Calculated properties

hydroxylated m-HfO$_{2}$(001) slab with 7.6 bridge-bonded OH per nm² of surface, Hf atom (in C2H6HfN; bonded to N, and to 4 O of the surface) of the adsorbed product of the step O-H* + (O)2Hf(NMe2)2* → (O)3Hf(NMe2)* + HNMe2 (earlier: Hf(NMe2)4 binds at O-H and loses NMe2 as HNMe2, then the grafted group loses NMe2 as HNMe2 to another O-H), coverage 0.95 per nm²
functional: r2SCAN+rVV10
remark: the product may have lower forms
length of the Hf–N bond: 2.03 Å
shortest Hf–O bond length to the surface: 1.94 Å
length of the longest bond from hafnium to surface oxygen: 2.09 Å
height above the topmost non-hydrogen atom of the adsorbate-free surface: 0.9 Å